Compound	System	Method	Remark	Base-10 logarithm of the reaction probability per incident gas molecule at 300 °C, if not blocked by the layer
the reaction RuCp2* → Ru(cyclo[CCHCHCHCH])(Cp)* + H* on Al-terminated RuAl(100) precovered with 2.5 (Cp) per nm²	1.61 nm² cell	harmonic transition-state theory on RPBE//rev-vdW-DF2	the saddle has no imaginary mode on a rigid slab; the barrier may be too low, as DFT didn't follow the whole path; DFT didn't follow the whole path; may be too fast, as any rise to the separated fragments isn't counted	-31.1